alpha-Al2O3 (space group R-3c), As on O's site, charge +5, As relaxed off the site, like an interstitial beside a vacancy by hybrid DFT (HSE06) (remark: its small supercell probably lowers the symmetry; rough, as an atom is too loosely held to be harmonic) => minimum principal value of the onsite force-constant tensor Φii of the arsenic atom 6.5 eV/Å², intermediate principal value of the onsite force-constant tensor Φii of the arsenic atom 35.9 eV/Å², largest eigenvalue of the on-site force-constant matrix of As 38.8 eV/Å²